First-principles data

According to r2SCAN+rVV10, In₆ReO₁₂ [R3̄] has a largest spin moment on one atom of 0.523 μB.
According to PBEsol, NpB₁₂(001) [Fm3̄m] (film 11.1 angstroms in thickness) (remark: doubtful) has a largest spin moment on one atom of 2.849 μB.
According to r2SCAN+rVV10, TlMnSbI₆(112̄0) [P312] (film 7.5 angstroms in thickness) has a largest spin moment on one atom of 4.538 μB.
According to r2SCAN, orthorhombic YCrO₃(001) (film 5.2 angstroms in thickness) (remark: not the ground state) has a largest spin moment on one atom of 2.806 μB.
At the HSE06 level, Sr₃Cr₂O₈ [C2] shows a largest spin moment on one atom of 0.831 μB.
According to BEEF-vdW, Sn substituting for In in Gd3InO6 [Cmc21] (1 in 4) has a largest spin moment on one atom of 6.758 μB.
At the PBEsol+SOC level, GdCuGe(112̄0) [P6₃/mmc] (film 4.2 angstroms in thickness) shows a largest spin moment on one atom of 6.747 μB and a largest orbital moment on one atom, in size of 0.064 μB.
According to r2SCAN, MnSe₂O₅(001) [C2/c] (film 12.7 angstroms in thickness) has a largest spin moment on one atom of 4.391 μB.
At the r2SCAN level, SrNi₂ZnF₈(010) [Cmmm] (film 10.5 angstroms in thickness) shows a largest spin moment on one atom of 1.759 μB.
According to PBEsol, a substitutional Br impurity at the O site (Br_O) in CaAcOsO₆ [P312] (1 of 18 replaced) (remark: doubtful: two programs disagree under PBEsol) has a largest spin moment on one atom of 0.969 μB.
At the rSCAN level, Rb₂MgMnF₆ [P4/mmm] (remark: not the ground state) shows a largest spin moment on one atom of 4.614 μB.
At the r2SCAN+rVV10 level, a sheet of VP2S6 [R3] (2 layers) shows a largest spin moment on one atom of 1.364 μB.